Q: What does r2SCAN give for BiVO4 (space group C2221)?
A: The shear modulus is 27 GPa and the Young's modulus is 67 GPa.

Q: What does r2SCAN give for chromium monotelluride (CrTe) (space group P6₃/mmc)?
A: The shear modulus is 29 GPa and the Young's modulus is 75 GPa.

Task: estimate the r2SCAN result for TiMnRuAl intermetallic (space group F4̄3m).
Answer: shear modulus 62 GPa and Young's modulus 161 GPa

Task: estimate the r²SCAN+U result for CuPdO2 (space group Cmme).
Answer: shear modulus 41 GPa and Young's modulus 113 GPa

Task: estimate the r²SCAN+U result for barium manganate(V) (Ba₃Mn₂O₈) (space group R3̄m).
Answer: shear modulus 35 GPa and Young's modulus 91 GPa

Q: What does r2SCAN give for LaPtAu intermetallic (space group P6̄2m)?
A: The shear modulus is 28 GPa and the Young's modulus is 76 GPa.

Q: What does r2SCAN give for Li₂B₃H₁₁ (space group P1)?
A: The shear modulus is 8 GPa and the Young's modulus is 20 GPa.

Task: estimate the r2SCAN result for manganese germanide (MnGe₂) (space group I4/mcm).
Answer: shear modulus 67 GPa and Young's modulus 160 GPa

Task: estimate the r2SCAN result for ZrNb₂Fe₄Co intermetallic (space group R3m).
Answer: shear modulus 76 GPa and Young's modulus 196 GPa

Task: estimate the r2SCAN result for V₂Sc₅BeLiN₈ (space group P3m1).
Answer: shear modulus 156 GPa and Young's modulus 378 GPa

Task: estimate the r²SCAN+U result for La2NiMnO6 (space group P21/c).
Answer: shear modulus 82 GPa and Young's modulus 211 GPa

Task: estimate the r2SCAN result for CaSiO3 (space group R-3).
Answer: shear modulus 37 GPa and Young's modulus 94 GPa

Task: estimate the r²SCAN+rVV10 result for rubidium lead trichloride (RbPbCl₃) (space group P6₃/mmc).
Answer: shear modulus 3 GPa and Young's modulus 9 GPa

Q: What does r2SCAN give for Ti₇MnAl₂₄ intermetallic (space group P4/mmm)?
A: The shear modulus is 97 GPa and the Young's modulus is 227 GPa.

Task: estimate the r2SCAN result for tetragonal Nb₃Si.
Answer: shear modulus 78 GPa and Young's modulus 205 GPa

Task: estimate the r²SCAN+rVV10 result for cesium cerium oxide (Cs₂CeO₃) (space group Cmc2₁).
Answer: shear modulus 15 GPa and Young's modulus 39 GPa